Computed values

GGA-PBEsol run on magnesium sulfide (MgS) (F-43m, #216), neutral sulfur self-interstitial (S_i), 54-atom simulation cell finished: calculated largest energy gap near the Fermi level = 2.523 eV, calculated HOMO-LUMO gap = 2.523 eV